{"compound": "Ge1 Ir4 La2 Sn3", "space_group": "P-4m2, No. 115", "system": "Sn-119 Mossbauer data", "method": "DFT-r2SCAN", "mean isomer shift against CaSnO3 or SnO2 [mm/s]": 1.53}
{"compound": "Cs2RbPa2O7", "space_group": "I4/mmm", "method": "DFT-r2SCAN", "width of hyperbolic range [eV]": 0.05, "mean interband ε2 from 800 to 2500 nm": 3.1}
{"compound": "Ca1 Pd2 Y2", "space_group": "P4/mbm, No. 127", "method": "DFT-r2SCAN", "formation energy [eV per atom]": -0.7}
{"compound": "Br8 Fe7 O18 Sb10", "space_group": "P-1, No. 2", "method": "r2SCAN+U+rVV10", "energy above hull [meV/atom]": 0.0, "density [g/cm³]": 5.20, "formation energy with spin-orbit coupling [eV/atom]": -1.346}
{"compound": "Ag3TeS3", "space_group": "P21/m", "method": "DFT-r2SCAN", "interband ε2 (3 eV)": 7.5, "interband ε2 (5 eV)": 5.7}
{"compound": "Al1 Mn4 Ta3", "space_group": "P4/mmm, No. 123", "method": "DFT-r2SCAN", "elastic constant (C11) [GPa]": 320, "elastic constant (C12) [GPa]": 119, "elastic constant (C13) [GPa]": 116, "elastic constant (C33) [GPa]": 245, "elastic constant (C44) [GPa]": 106, "elastic constant (C66) [GPa]": 100}
{"compound": "Ag1 F4 Zn1", "space_group": "P21/c, No. 14", "method": "DFT-r2SCAN", "bulk over shear modulus": 3.66, "longitudinal sound speed [km/s]": 4.69, "transverse sound speed [km/s]": 2.10, "mean sound speed [km/s]": 2.37, "Debye temperature [K]": 301, "minimum lattice thermal conductivity [W/(m K)]": 0.90}
{"compound": "Ca1 F8 La2", "space_group": "C2/m, No. 12", "method": "DFT-r2SCAN", "electron density of states mass [m_e]": 46, "effective density of conduction states at 300 K [per cm³]": 7.9e+21, "distance to the next conduction band [eV]": 0.00, "hole mass [m_e]": 5.2, "hole density of states mass [m_e]": 5.3, "effective density of valence states at 300 K [per cm³]": 3.1e+20}
{"compound": "Bi2 O6 W1", "space_group": "C2/m, No. 12", "method": "DFT-HSE06", "calculated band gap [eV]": 3.2}
{"compound": "Cs3 Na1 S6 Th2", "space_group": "C2/m, No. 12", "method": "r2SCAN+SOC", "valence spin splitting [meV]": 0.00, "valence spin splitting coefficient α [eV Å]": 0.00, "conduction spin splitting [meV]": 0.00, "conduction spin splitting coefficient α [eV Å]": 0.00}
{"compound": "Cl5 Mn1 Ra1", "space_group": "Cc, No. 9", "method": "r2SCAN+U+rVV10", "electrons per atom (filled shells, Mn 3d)": 5.1, "band centre from the valence band top (filled shells, Mn 3d) [eV]": -3.38, "electrons per atom (filled shells, Cl 3p)": 5.6, "band centre from the valence band top (filled shells, Cl 3p) [eV]": -1.71}
{"compound": "B1 Ga2 La1 Ru2", "space_group": "P4/mmm, No. 123", "method": "DFT-r2SCAN", "electrons per atom (filled shells, Ga 4s)": 1.1, "band centre from the Fermi level (filled shells, Ga 4s) [eV]": -6.86, "electrons per atom (filled shells, Ga 4p)": 2.0, "band centre from the Fermi level (filled shells, Ga 4p) [eV]": -2.92, "electrons per atom (filled shells, B 2p)": 2.2, "band centre from the Fermi level (filled shells, B 2p) [eV]": -3.74}